First-principles data

formula	symmetry	case	functional	remark	surface energy [J m⁻²]
Ni25Si9	P-3	(11-20) slab, spin-restricted	r2SCAN meta-GGA	-	2.31
Ca3Ag8PtV16O48	P4	(001) surface	r2SCAN meta-GGA	may be polar	0.61
YBi2Cu3O3Se3	Pmmn	(012) slab	r2SCAN meta-GGA	-	0.54
ReSeS (rhenium sulfide selenide)	F-43m	(100) slab	r2SCAN+rVV10	-	0.91
MnAl2O5	Cmcm	(011) slab	r2SCAN meta-GGA	-	1.26
RbAg2NbS4	I222	(100) surface	r2SCAN+rVV10	-	0.26
CdV7F16	Immm	(010) slab	r2SCAN+U	-	0.78
ThAl3	Pm-3m	(221) slab	r2SCAN meta-GGA	-	0.92
Ra2P2S6	P-1	(101) slab	r2SCAN+rVV10	-	0.34
Sr3V2O8	R-3m	(11-23) surface	r2SCAN meta-GGA	-	0.77
Zr6RuO	P-1	(102) surface	r2SCAN meta-GGA	-	1.80
MoNiPd	Pmmn	(102) slab, spin-restricted	r2SCAN meta-GGA	-	2.19
Ta4N3	R-3m	(10-17) slab	r2SCAN meta-GGA	-	2.91
BaSnAs2	I-42d	(112) slab	r2SCAN+rVV10	perhaps lowered by a distortion	0.65
Ca8Ti7TcO24	P-1	(1-10) slab	r2SCAN meta-GGA	-	1.27
Pt17Ge9	Cm	(20-1) slab	r2SCAN meta-GGA	-	1.18
LiCa3AlAs2Se2	P2/m	(113) surface	r2SCAN+rVV10	-	0.73
Gd2GaHf3N3	C2/m	(20-3) slab	r2SCAN meta-GGA	-	1.95
ordered Mg0.6Zn0.4O	R-3m	(10-17) slab	r2SCAN meta-GGA	-	1.26
ordered Sb2Se2.625S0.375	P-1	(-112) slab	r2SCAN+rVV10	-	0.28
CsAlTiO4	Pna21	(100) slab	r2SCAN meta-GGA	-	0.51
TiWO5	Cc	(22-1) slab	r2SCAN meta-GGA	-	0.54
Mn2Fe3Zn	P4/mmm	(001) slab	r2SCAN meta-GGA	-	1.54
PbCoMnF6	R3	(01-12) surface	r2SCAN meta-GGA	may be polar	0.45
MoC (molybdenum monocarbide)	I41md	(105) slab	r2SCAN meta-GGA	-	3.46
Bi3InTe6	R3m	(10-17) surface	r2SCAN+rVV10	may be polar	0.47
ordered Ta0.5Nb2.5Se4	Pm	(001) slab	r2SCAN meta-GGA	-	0.63
La2Pt5Bi3	Ibam	(011) slab	r2SCAN meta-GGA	-	0.58
LiCu3Zr2O6	P63/mcm	(0001) slab	r2SCAN meta-GGA	-	1.06
NiGe2O6	Pnma	(001) slab, spin-restricted	r2SCAN meta-GGA	-	1.03
ordered Ba1.5Sr1.5InIrO6	R32	(11-20) slab	r2SCAN meta-GGA	-	0.88
Sr2PdHO2	Immm	(110) slab	r2SCAN+rVV10	-	0.86